First-principles data

* AlGa3As2PSb [No. 6]: GFN1-xTB (tight binding) V/N 24.1 Å³ per atom
* GaLaMg [No. 189]: DFT-PBE elastic modulus C33 87.54 GPa, elastic modulus C44 46.75 GPa
* orthorhombic dibarium silicate [No. 62]: DFT-PBEsol calculated widest DOS gap near the Fermi level EF 4.888 eV, calculated energy gap between occupied and unoccupied states 4.888 eV
* AlAg2Mg(110) slab [No. 225], 6.9 Å slab: DFT-PBE surface energy per unit area 0.80 J/m^2